Calculated properties

(010)-oriented Cs2SrZn2S4 surface (C2/m, no. 12), film thickness 8.1 Å | HSE | computed electronic band gap: 2.56 eV